First-principles data

Formula, Symmetry, Case, Theory, Remark, Result
Ru4Ni4Ge3Si5, Pm, -, r2SCAN, -, density of states N(E) averaged over approximately E_F ± 0.4 eV 0.295 states/eV per atom
Ti3W3Al2C4, P3m1, -, PBE, -, density of states N(E) averaged over approximately E_F ± 0.4 eV 0.389 states/eV per atom
Ce2Ru3Pt3B4, P6/mmm, -0.75% uniaxial strain along [0001], PBEsol, doubtful, density of states N(E) averaged over approximately E_F ± 0.4 eV 0.941 states/eV per atom; spin polarization around the Fermi energy 23.46 %; maximum local spin moment 0.379 μ_B
InCu₃O₂ (indium copper oxide), "Pmma, No. 51", pressurized to 16 GPa, PBE+D3(BJ), -, density of states N(E) averaged over approximately E_F ± 0.4 eV 0.187 states/eV per atom